Calculated properties

With DFT (r2SCAN), we obtain for KCrSe2 in R-3m a density of 4.40 g/cm³, an energy above competing phases of -57 meV/atom and a cohesive energy of 3.48 eV/atom. With r2SCAN+U, we obtain for NaWF6 in C2/m a density of 4.00 g/cm³ and an energy above competing phases of -33 meV/atom.